DFT results

| Compound | Space group | Functional | Wavenumber of the lowest-lying optical phonon at the Brillouin zone centre (negative if imaginary) [1/cm] |
|---|---|---|---|
| Cd1 Pb1 Se2 | #156 | GGA-PBEsol | 11.07 |